DFT results

monoclinic K6Mg2O5 [C2/m] / hybrid DFT (HSE06) / computed Eg^dir: 3.10 eV / bandgap calculated with spin–orbit coupling (SOC): 3.10 eV
triclinic BaSrCeZrO6 [P-1] / DFT (r2SCAN) / CB1–CB2 separation: 0.00 eV / hole effective mass: 3.5 m₀ / effective hole mass for density of states calculations: 9.4 m₀ / NV (300 K): 7.3e+20 cm⁻³ / energy offset between the first and second valence bands: 0.00 eV